Relaxed structures from a DFT study of MgCp2 adsorbed on Si0.5Ge0.5(100), with OH on each dimer's Si and H on its Ge, on alternate sides of the row

They can include metastable forms and reference structures, such as a clean host or a free molecule. Learned potentials proposed many of the starting structures, and made any amorphous part.

A slab (C10Ge28H34MgO4Si28), relaxed in r2SCAN+rVV10 with the first 32 atoms held:
105
Lattice="11.0667 0 0 0 11.0667 0 0 0 32" pbc="T T F"
H 3.598 0.842 5.015
H 9.121 0.841 5.006
H 4.704 1.916 5.021
H 10.257 1.954 5.036
H 0.807 3.582 5.037
H 6.372 3.599 5.017
H 1.93 4.685 5.029
H 7.483 4.721 5.046
H 9.133 6.326 5.044
H 3.584 6.371 5
H 4.724 7.489 5.036
H 10.237 7.505 5.044
H 0.831 9.102 5.049
H 6.342 9.119 5.042
H 1.928 10.234 5.017
H 7.467 10.225 5.018
Ge 2.767 0 5.959
Ge 8.3 0 5.959
Si 0 2.767 5.959
Ge 5.533 2.767 5.959
Ge 2.767 5.533 5.959
Si 8.3 5.533 5.959
Si 0 8.3 5.959
Si 5.533 8.3 5.959
Si 1.383 1.383 7.343
Ge 6.917 1.383 7.343
Si 4.15 4.15 7.343
Ge 9.683 4.15 7.343
Si 1.383 6.917 7.343
Si 6.917 6.917 7.343
Ge 4.15 9.683 7.343
Ge 9.683 9.683 7.343
Si 2.725 2.811 8.672
Si 0.048 5.519 8.703
Ge 5.538 5.526 8.723
Ge 2.756 8.273 8.743
Si 8.255 8.308 8.686
Si 5.547 11.049 8.716
Ge -0.001 0.04 8.761
Ge 8.332 2.739 8.787
Ge 4.117 1.392 9.985
Ge 9.659 6.909 9.986
Si 1.375 4.139 10.128
Si 6.934 4.154 10.07
Si 1.395 9.692 10.057
Si 9.715 1.395 10.224
Ge 4.167 6.911 10.22
Ge 6.903 9.666 10.168
Si 2.767 11.058 11.344
Ge 5.539 2.765 11.388
Si 8.278 5.548 11.357
Ge 11.049 8.321 11.376
Si 0.042 2.773 11.551
Ge 2.735 5.496 11.627
Si 5.539 8.296 11.639
Ge 8.334 11.059 11.631
Si 1.448 1.298 12.792
Ge 9.664 4.256 12.82
Si 4.079 9.768 12.816
Si 6.992 6.84 12.863
Ge 1.294 6.991 12.945
Si 9.757 9.607 12.913
Ge 6.83 1.414 12.959
Ge 4.227 4.075 12.974
Si 4.992 0.404 14.141
Ge 3.253 2.153 14.132
Ge 7.85 3.298 14.13
Si 6.113 5.033 14.126
Ge 8.809 7.775 14.138
Ge 2.243 8.924 14.099
Si 0.47 10.626 14.056
Si 10.544 6.03 14.164
H 8.32 2.952 15.546
H 2.707 5.96 15.513
H 2.779 2.506 15.555
H 8.373 8.15 15.563
H 2.614 8.63 15.556
O 5.306 10.839 15.635
O 11.05 11.065 15.578
O 5.751 5.492 15.732
O 10.856 5.465 15.679
H 5.428 6.402 15.79
H 6.015 2.389 16.012
H 0.586 0.538 16.096
H 0.51 5.851 16.197
H 5.605 0.371 16.332
C 2.878 5.956 16.583
H 4.191 7.742 16.906
C 5.852 2.642 17.051
H 1.724 4.17 17.267
C 3.691 6.867 17.304
H 3.909 1.645 17.539
H 7.644 3.887 17.53
Mg 4.729 4.647 17.474
C 2.369 5.004 17.505
C 6.712 3.443 17.847
C 4.744 2.254 17.854
C 3.685 6.477 18.664
C 2.855 5.341 18.79
C 4.926 2.811 19.135
C 6.128 3.554 19.129
H 4.189 6.989 19.471
H 2.636 4.814 19.706
H 4.25 2.707 19.969
H 6.543 4.097 19.966

A slab (C10Ge28H34MgO4Si28), relaxed in r2SCAN+rVV10 with the first 32 atoms held:
105
Lattice="11.0667 0 0 0 11.0667 0 0 0 32" pbc="T T F"
H 3.598 0.842 5.015
H 9.121 0.841 5.006
H 4.704 1.916 5.021
H 10.257 1.954 5.036
H 0.807 3.582 5.037
H 6.372 3.599 5.017
H 1.93 4.685 5.029
H 7.483 4.721 5.046
H 9.133 6.326 5.044
H 3.584 6.371 5
H 4.724 7.489 5.036
H 10.237 7.505 5.044
H 0.831 9.102 5.049
H 6.342 9.119 5.042
H 1.928 10.234 5.017
H 7.467 10.225 5.018
Ge 2.767 0 5.959
Ge 8.3 0 5.959
Si 0 2.767 5.959
Ge 5.533 2.767 5.959
Ge 2.767 5.533 5.959
Si 8.3 5.533 5.959
Si 0 8.3 5.959
Si 5.533 8.3 5.959
Si 1.383 1.383 7.343
Ge 6.917 1.383 7.343
Si 4.15 4.15 7.343
Ge 9.683 4.15 7.343
Si 1.383 6.917 7.343
Si 6.917 6.917 7.343
Ge 4.15 9.683 7.343
Ge 9.683 9.683 7.343
Si 2.727 2.811 8.671
Si 0.049 5.518 8.703
Ge 5.539 5.525 8.723
Ge 2.757 8.272 8.743
Si 8.256 8.307 8.685
Si 5.548 11.048 8.716
Ge 0 0.04 8.761
Ge 8.333 2.738 8.787
Ge 4.119 1.392 9.985
Ge 9.661 6.908 9.985
Si 1.377 4.138 10.128
Si 6.935 4.154 10.071
Si 1.396 9.692 10.057
Si 9.716 1.394 10.224
Ge 4.169 6.91 10.221
Ge 6.904 9.665 10.168
Si 2.769 11.057 11.344
Ge 5.54 2.764 11.389
Si 8.28 5.548 11.358
Ge 11.05 8.321 11.375
Si 0.045 2.773 11.55
Ge 2.738 5.494 11.627
Si 5.54 8.294 11.639
Ge 8.335 11.056 11.63
Si 1.45 1.297 12.792
Ge 9.668 4.254 12.819
Si 4.08 9.767 12.815
Si 6.995 6.838 12.864
Ge 1.296 6.99 12.943
Si 9.758 9.605 12.913
Ge 6.832 1.411 12.958
Ge 4.23 4.075 12.977
Si 4.993 0.401 14.142
Ge 3.255 2.152 14.133
Ge 7.855 3.294 14.126
Si 6.12 5.029 14.127
Ge 8.813 7.773 14.14
Ge 2.243 8.924 14.099
Si 0.471 10.626 14.055
Si 10.548 6.028 14.164
H 8.327 2.951 15.542
H 2.725 5.967 15.529
H 2.781 2.505 15.556
H 8.376 8.148 15.564
H 2.613 8.628 15.556
O 5.307 10.832 15.633
O 11.05 11.065 15.577
O 5.77 5.479 15.738
O 10.87 5.461 15.677
H 5.427 6.383 15.803
H 6.034 2.38 16.005
H 0.584 0.544 16.092
H 0.516 5.859 16.195
H 5.605 0.363 16.333
C 2.912 5.968 16.596
H 4.23 7.755 16.888
C 5.872 2.623 17.046
H 1.764 4.189 17.307
C 3.74 6.88 17.297
H 3.923 1.633 17.525
H 7.673 3.85 17.538
Mg 4.769 4.633 17.479
C 2.419 5.02 17.529
C 4.763 2.233 17.846
C 6.737 3.41 17.851
C 3.764 6.492 18.657
C 2.934 5.358 18.804
C 4.948 2.776 19.132
C 6.154 3.511 19.134
H 4.287 7.004 19.452
H 2.732 4.836 19.726
H 4.27 2.668 19.965
H 6.574 4.041 19.977

A slab (C10Ge28H34MgO4Si28), relaxed in r2SCAN+rVV10 with the first 32 atoms held:
105
Lattice="11.0667 0 0 0 11.0667 0 0 0 32" pbc="T T F"
H 3.598 0.842 5.015
H 9.121 0.841 5.006
H 4.704 1.916 5.021
H 10.257 1.954 5.036
H 0.807 3.582 5.037
H 6.372 3.599 5.017
H 1.93 4.685 5.029
H 7.483 4.721 5.046
H 9.133 6.326 5.044
H 3.584 6.371 5
H 4.724 7.489 5.036
H 10.237 7.505 5.044
H 0.831 9.102 5.049
H 6.342 9.119 5.042
H 1.928 10.234 5.017
H 7.467 10.225 5.018
Ge 2.767 0 5.959
Ge 8.3 0 5.959
Si 0 2.767 5.959
Ge 5.533 2.767 5.959
Ge 2.767 5.533 5.959
Si 8.3 5.533 5.959
Si 0 8.3 5.959
Si 5.533 8.3 5.959
Si 1.383 1.383 7.343
Ge 6.917 1.383 7.343
Si 4.15 4.15 7.343
Ge 9.683 4.15 7.343
Si 1.383 6.917 7.343
Si 6.917 6.917 7.343
Ge 4.15 9.683 7.343
Ge 9.683 9.683 7.343
Si 2.721 2.812 8.672
Si 0.047 5.515 8.704
Ge 5.535 5.529 8.72
Ge 2.754 8.277 8.742
Si 8.259 8.309 8.686
Si 5.546 11.053 8.716
Ge 0 0.039 8.762
Ge 8.334 2.736 8.788
Ge 4.113 1.395 9.985
Ge 9.663 6.908 9.986
Si 1.363 4.127 10.133
Si 6.931 4.155 10.061
Si 1.395 9.694 10.065
Si 9.718 1.391 10.229
Ge 4.162 6.915 10.216
Ge 6.915 9.679 10.164
Si 8.274 5.548 11.345
Si 2.763 -0.001 11.355
Ge 5.528 2.777 11.38
Ge 11.056 8.317 11.385
Si 0.034 2.758 11.577
Ge 2.724 5.489 11.61
Si 5.545 8.313 11.613
Ge 8.346 11.065 11.651
Si 1.458 1.292 12.841
Ge 9.628 4.237 12.828
Si 6.981 6.853 12.824
Si 4.106 9.789 12.803
Ge 1.285 6.961 12.948
Si 9.778 9.602 12.938
Ge 6.83 1.442 12.951
Ge 4.21 4.087 12.959
Si 5.008 0.432 14.14
Ge 7.761 3.361 14.14
Si 6.055 5.101 14.115
Ge 8.792 7.763 14.12
Ge 2.325 8.855 14.089
Si 0.547 10.556 14.086
Ge 3.27 2.174 14.159
Si 10.518 5.997 14.164
H 8.327 8.158 15.53
H 2.787 8.51 15.512
H 8.219 0.435 15.554
H 2.828 2.517 15.591
H 8.137 3.076 15.595
O 5.344 10.899 15.639
O 10.829 5.362 15.654
O 5.777 5.485 15.702
O 0.185 11.013 15.693
H 10.942 0.862 15.753
H 5.154 6.192 15.89
H 0.478 7.971 15.984
H 6.007 0.271 16.189
H 0 5.966 16.372
C 8.41 0.443 16.62
H 9.743 2.222 16.898
C 0.314 8.201 17.028
C 9.248 1.353 17.313
H 7.252 9.743 17.349
H 9.425 7.212 17.493
H 2.107 9.434 17.532
Mg 10.259 10.198 17.472
C 7.907 10.576 17.563
C 10.267 7.805 17.82
C 1.174 8.987 17.839
C 9.266 0.978 18.678
C 8.426 10.92 18.833
C 10.447 8.342 19.11
C 0.585 9.079 19.121
H 9.794 1.493 19.467
H 8.224 10.405 19.759
H 9.765 8.228 19.939
H 0.999 9.607 19.968

A slab (C10Ge28H34MgO4Si28), relaxed in r2SCAN+rVV10 with the first 32 atoms held:
105
Lattice="11.0667 0 0 0 11.0667 0 0 0 32" pbc="T T F"
H 3.598 0.842 5.015
H 9.121 0.841 5.006
H 4.704 1.916 5.021
H 10.257 1.954 5.036
H 0.807 3.582 5.037
H 6.372 3.599 5.017
H 1.93 4.685 5.029
H 7.483 4.721 5.046
H 9.133 6.326 5.044
H 3.584 6.371 5
H 4.724 7.489 5.036
H 10.237 7.505 5.044
H 0.831 9.102 5.049
H 6.342 9.119 5.042
H 1.928 10.234 5.017
H 7.467 10.225 5.018
Ge 2.767 0 5.959
Ge 8.3 0 5.959
Si 0 2.767 5.959
Ge 5.533 2.767 5.959
Ge 2.767 5.533 5.959
Si 8.3 5.533 5.959
Si 0 8.3 5.959
Si 5.533 8.3 5.959
Si 1.383 1.383 7.343
Ge 6.917 1.383 7.343
Si 4.15 4.15 7.343
Ge 9.683 4.15 7.343
Si 1.383 6.917 7.343
Si 6.917 6.917 7.343
Ge 4.15 9.683 7.343
Ge 9.683 9.683 7.343
Si 2.721 2.812 8.671
Si 0.047 5.516 8.703
Ge 5.535 5.529 8.72
Ge 2.753 8.277 8.742
Si 8.258 8.309 8.685
Si 5.546 11.054 8.714
Ge 0.001 0.038 8.763
Ge 8.334 2.736 8.788
Ge 4.113 1.394 9.983
Ge 9.664 6.909 9.986
Si 1.363 4.128 10.132
Si 6.931 4.155 10.06
Si 1.395 9.694 10.066
Si 9.719 1.391 10.229
Ge 4.162 6.916 10.216
Ge 6.915 9.681 10.162
Si 8.278 5.546 11.343
Ge 5.529 2.775 11.377
Ge 11.056 8.316 11.388
Si 2.766 11.065 11.355
Ge 8.345 0 11.65
Si 0.035 2.758 11.576
Ge 2.722 5.492 11.609
Si 5.544 8.317 11.611
Si 1.459 1.291 12.837
Ge 9.628 4.235 12.828
Si 6.981 6.853 12.813
Si 4.106 9.788 12.806
Ge 4.201 4.079 12.949
Si 9.778 9.607 12.938
Ge 6.831 1.445 12.95
Ge 1.289 6.965 12.953
Si 5.011 0.434 14.138
Ge 7.748 3.377 14.131
Si 6.022 5.117 14.093
Ge 8.794 7.759 14.111
Ge 2.329 8.855 14.097
Si 0.551 10.556 14.084
Ge 3.268 2.171 14.16
Si 10.521 5.996 14.161
H 8.321 8.144 15.526
H 2.788 8.511 15.517
H 8.219 0.469 15.557
H 2.826 2.521 15.59
H 8.125 3.091 15.588
O 5.538 5.557 15.614
O 5.354 10.908 15.639
H 10.947 0.876 15.738
O 10.815 5.368 15.658
O 0.188 11.027 15.688
H 0.474 7.978 15.983
H 6.129 6.121 16.121
H 6.009 0.293 16.187
H 0.038 5.968 16.36
C 8.419 0.478 16.621
H 9.766 2.25 16.881
C 0.316 8.217 17.025
C 9.267 1.387 17.305
H 7.256 9.79 17.365
H 9.43 7.236 17.506
H 2.119 9.442 17.512
Mg 10.272 10.224 17.468
C 7.92 10.617 17.572
C 10.272 7.832 17.826
C 1.184 9.003 17.827
C 9.294 1.017 18.67
C 8.45 10.964 18.837
C 10.46 8.376 19.111
C 0.602 9.107 19.111
H 9.831 1.531 19.453
H 8.25 10.454 19.766
H 9.783 8.272 19.945
H 1.023 9.638 19.953

A slab (C10Ge28H34MgO4Si28), relaxed in r2SCAN+rVV10 with the first 32 atoms held:
105
Lattice="11.0667 0 0 0 11.0667 0 0 0 32" pbc="T T F"
H 3.598 0.842 5.015
H 9.121 0.841 5.006
H 4.704 1.916 5.021
H 10.257 1.954 5.036
H 0.807 3.582 5.037
H 6.372 3.599 5.017
H 1.93 4.685 5.029
H 7.483 4.721 5.046
H 9.133 6.326 5.044
H 3.584 6.371 5
H 4.724 7.489 5.036
H 10.237 7.505 5.044
H 0.831 9.102 5.049
H 6.342 9.119 5.042
H 1.928 10.234 5.017
H 7.467 10.225 5.018
Ge 2.767 0 5.959
Ge 8.3 0 5.959
Si 0 2.767 5.959
Ge 5.533 2.767 5.959
Ge 2.767 5.533 5.959
Si 8.3 5.533 5.959
Si 0 8.3 5.959
Si 5.533 8.3 5.959
Si 1.383 1.383 7.343
Ge 6.917 1.383 7.343
Si 4.15 4.15 7.343
Ge 9.683 4.15 7.343
Si 1.383 6.917 7.343
Si 6.917 6.917 7.343
Ge 4.15 9.683 7.343
Ge 9.683 9.683 7.343
Si 2.725 2.811 8.672
Si 0.047 5.518 8.705
Ge 5.537 5.526 8.723
Ge 2.756 8.273 8.742
Si 8.255 8.307 8.686
Si 5.546 11.049 8.715
Ge 11.066 0.041 8.761
Ge 8.333 2.739 8.786
Ge 4.116 1.391 9.985
Ge 9.657 6.907 9.988
Si 1.373 4.136 10.13
Si 6.934 4.154 10.069
Si 1.394 9.691 10.056
Si 9.714 1.396 10.223
Ge 4.162 6.908 10.22
Ge 6.901 9.665 10.167
Si 2.764 11.058 11.344
Ge 5.54 2.763 11.385
Si 8.276 5.547 11.361
Ge 11.051 8.317 11.376
Si 0.039 2.773 11.557
Ge 2.733 5.49 11.629
Si 5.533 8.294 11.634
Ge 8.333 11.06 11.627
Si 1.452 1.301 12.798
Ge 9.663 4.258 12.829
Si 4.076 9.766 12.812
Si 6.98 6.837 12.862
Si 9.762 9.614 12.906
Ge 6.83 1.413 12.956
Ge 4.226 4.066 12.972
Ge 1.291 6.984 12.95
Si 4.993 0.397 14.137
Ge 3.257 2.147 14.138
Ge 7.846 3.298 14.132
Si 6.103 5.029 14.13
Ge 8.799 7.783 14.12
Ge 2.242 8.916 14.099
Si 0.482 10.633 14.058
Si 10.53 6.045 14.174
H 2.723 5.867 15.441
H 8.313 2.955 15.55
O 0.139 0.144 15.574
H 2.796 2.504 15.557
H 8.373 8.159 15.552
H 2.619 8.62 15.554
O 5.324 10.82 15.622
O 5.727 5.476 15.738
O 10.785 5.56 15.722
H 5.402 6.385 15.797
H 6.026 2.358 16.006
H 0.553 5.759 16.172
H 10.741 10.624 16.177
H 5.582 0.354 16.334
C 2.826 5.836 16.519
C 5.846 2.605 17.043
H 4.061 7.649 16.971
H 1.692 3.994 17.086
C 3.569 6.747 17.313
C 2.294 4.841 17.383
H 3.914 1.571 17.51
H 7.605 3.887 17.542
Mg 4.671 4.576 17.451
C 4.738 2.191 17.835
C 6.68 3.423 17.849
C 2.698 5.151 18.701
C 3.498 6.314 18.658
C 4.894 2.751 19.117
C 6.08 3.521 19.125
H 3.942 6.811 19.507
H 2.448 4.586 19.586
H 4.21 2.633 19.943
H 6.475 4.07 19.967

A slab (C10Ge28H34MgO4Si28), relaxed in r2SCAN+rVV10 with the first 32 atoms held:
105
Lattice="11.0667 0 0 0 11.0667 0 0 0 32" pbc="T T F"
H 3.598 0.842 5.015
H 9.121 0.841 5.006
H 4.704 1.916 5.021
H 10.257 1.954 5.036
H 0.807 3.582 5.037
H 6.372 3.599 5.017
H 1.93 4.685 5.029
H 7.483 4.721 5.046
H 9.133 6.326 5.044
H 3.584 6.371 5
H 4.724 7.489 5.036
H 10.237 7.505 5.044
H 0.831 9.102 5.049
H 6.342 9.119 5.042
H 1.928 10.234 5.017
H 7.467 10.225 5.018
Ge 2.767 0 5.959
Ge 8.3 0 5.959
Si 0 2.767 5.959
Ge 5.533 2.767 5.959
Ge 2.767 5.533 5.959
Si 8.3 5.533 5.959
Si 0 8.3 5.959
Si 5.533 8.3 5.959
Si 1.383 1.383 7.343
Ge 6.917 1.383 7.343
Si 4.15 4.15 7.343
Ge 9.683 4.15 7.343
Si 1.383 6.917 7.343
Si 6.917 6.917 7.343
Ge 4.15 9.683 7.343
Ge 9.683 9.683 7.343
Si 2.727 2.81 8.671
Si 0.047 5.518 8.704
Ge 5.537 5.527 8.723
Ge 2.757 8.273 8.743
Si 8.255 8.308 8.685
Si 5.546 11.049 8.716
Ge -0.001 0.04 8.76
Ge 8.332 2.74 8.787
Ge 4.118 1.392 9.988
Ge 9.658 6.91 9.986
Si 1.379 4.138 10.126
Si 6.934 4.156 10.07
Si 1.395 9.693 10.057
Si 9.712 1.392 10.223
Ge 4.167 6.912 10.222
Ge 6.9 9.662 10.168
Si 2.767 11.057 11.347
Ge 5.539 2.768 11.39
Si 8.275 5.553 11.359
Ge 11.054 8.318 11.375
Si 0.044 2.77 11.545
Ge 2.739 5.493 11.625
Si 5.536 8.297 11.646
Ge 8.331 11.053 11.628
Si 1.452 1.303 12.794
Ge 9.668 4.251 12.811
Si 4.072 9.767 12.825
Si 6.984 6.837 12.874
Ge 1.297 6.982 12.946
Si 9.767 9.612 12.909
Ge 6.825 1.406 12.954
Ge 4.231 4.08 12.979
Si 4.982 0.409 14.146
Ge 3.249 2.166 14.137
Ge 7.849 3.293 14.108
Si 6.116 5.028 14.146
Ge 8.802 7.786 14.133
Ge 2.237 8.912 14.108
Si 0.486 10.634 14.058
Si 10.525 6.05 14.151
H 2.762 2.534 15.549
H 8.334 2.961 15.523
O 0.14 0.157 15.571
H 8.384 8.149 15.568
H 2.601 8.635 15.568
O 5.304 10.839 15.632
O 10.802 5.663 15.739
O 5.818 5.423 15.761
H 0.311 4.914 15.916
H 5.49 6.353 15.951
H 6.073 2.311 16.067
H 4.819 8.437 16.235
H 10.836 10.609 16.209
H 5.507 0.368 16.367
H 2.748 6.821 16.866
C 4.784 7.718 17.043
C 5.967 2.516 17.123
C 3.687 6.899 17.398
H 3.796 2.153 17.515
H 8.043 3.099 17.712
Mg 5.498 4.714 17.654
C 4.764 2.466 17.878
C 7.006 2.966 17.981
C 5.799 7.527 18.006
H 6.761 8.019 18.017
C 4.013 6.204 18.578
C 5.341 6.598 18.96
C 5.067 2.87 19.198
H 3.345 5.582 19.159
C 6.442 3.18 19.261
H 5.843 6.324 19.879
H 4.364 2.938 20.014
H 6.977 3.519 20.136
